Task: estimate the DFT-LDA result for FeTaSe₃ (P2₁/m) (remark: not the ground state).
Answer: net spin moment 0.48 μB/atom

Task: estimate the r2SCAN meta-GGA result for Mn₂FeSi (F4̄3m) (on the lattice of Mn2FeGe).
Answer: net spin moment 2.03 μB/atom

Q: What does SCAN+rVV10 give for manganese aluminum (Pm3̄m) (+2% biaxial strain in the (111) plane, other dimensions held)?
A: The net spin moment is 1.69 μB/atom.

Q: What does DFT (PBEsol) give for FeRh₂In (R3̄m) (+1% biaxial strain in the (0001) plane) (remark: not the ground state)?
A: The net spin moment is 0.00 μB/atom.